DFT results

compound, space group, lab value, method, result
Ge3Te4, R-3m, -, optB86b-vdW, V/N 27.4 Å³ per atom
CuAlGeSe4, I-4, CuAlGeSe4 (tetragonal): band gap 2.34 eV, HSE06, computed Eg^dir 2.13 eV; computed Eg^SOC 1.91 eV